Computed values

Q: What does GGA-PBE give for cubic TiWMoNi (space group F-43m, #216)?
A: The lattice parameter a is 6.183 angstrom, the volumetric mass density is 10.86 g/cm3, the ⟨dNN⟩ is 2.677 angstrom and the min. internuclear distance is 2.677 angstrom.

Task: estimate the GGA-PBE result for rhombohedral ordered AlP0.75As0.25 (space group R3m, #160).
Answer: lattice parameter a 3.933 angstrom and lattice parameter c 38.52 angstrom

Q: What does DFT-LDA give for η2-AlCu?
A: The lattice parameter a is 11.83 angstrom, the b lattice parameter is 4.015 angstrom and the lattice parameter c is 6.765 angstrom.

Task: estimate the rVV10 result for trigonal MgGe2Br6 (space group P-3m1, #164).
Answer: lattice parameter a 3.987 angstrom and lattice parameter c 18.96 angstrom

Q: What does GGA-PBEsol give for monoclinic NiCu (space group C2/m, #12)?
A: The lattice parameter a is 8.200 angstrom, the b lattice parameter is 2.476 angstrom, the lattice parameter c is 4.310 angstrom, the volumetric mass density is 9.421 g/cm3, the ⟨dNN⟩ is 2.440 angstrom and the conventional-cell β is 99.97 °.

Task: estimate the GGA-PBE result for V substituting for Mo in MoSi2 (space group Fmmm) (under +0.75% of biaxial strain in the (110) plane, 1 in 9).
Answer: lattice parameter a 4.522 angstrom, b lattice parameter 4.582 angstrom, lattice parameter c 7.928 angstrom, mean dopant-site bond length (CN = 10) 2.607 angstrom and volumetric strain based on volume per atom -0.308 %

Task: estimate the GGA-PBE result for orthorhombic TiSi (titanium monosilicide) (space group Cmmm, #65).
Answer: lattice parameter a 3.659 angstrom, b lattice parameter 4.193 angstrom and lattice parameter c 3.812 angstrom

Q: What does GGA-PBEsol give for Sb on the As site (Sb_{As}) (site 4 of 4) in orthorhombic Ga5BAs6 (space group Pmm2, #25) (1 in 12)?
A: The lattice parameter a is 3.930 angstrom, the b lattice parameter is 11.88 angstrom, the lattice parameter c is 5.569 angstrom, the mean dopant-site bond length (CN = 4) is 2.579 angstrom and the volumetric strain based on volume per atom is 1.950 %.

Task: estimate the GGA-PBE result for Sn on the Ge site (Sn_{Ge}) in a sheet of Al2PbGeI2 (1 in 4).
Answer: lattice parameter a 4.093 angstrom, thickness t measured between outermost atomic centres 8.826 angstrom, mean dopant-site bond length (CN = 6) 2.953 angstrom and per-atom area change ΔA/A0 1.108 %

Q: What does GGA-PBE give for Cd substituting for In in InAl2N3 (space group P21) (1 in 4)?
A: The lattice parameter a is 3.226 angstrom, the b lattice parameter is 5.282 angstrom, the lattice parameter c is 8.811 angstrom, the mean dopant-site bond length (CN = 4) is 2.230 angstrom and the volumetric strain based on volume per atom is 0.309 %.

Task: estimate the GGA-PBE result for P on the Se site (P_{Se}) in cubic PdSe2 (palladium diselenide) (space group Pa-3, #205) (1 in 16).
Answer: lattice parameter a 6.242 angstrom, mean dopant-site bond length (CN = 4) 2.421 angstrom and volumetric strain based on volume per atom -1.346 %

Q: What does r²SCAN give for monoclinic CdHgZnS3 (space group Cm, #8)?
A: The lattice parameter a is 13.37 angstrom, the b lattice parameter is 4.022 angstrom and the lattice parameter c is 11.57 angstrom.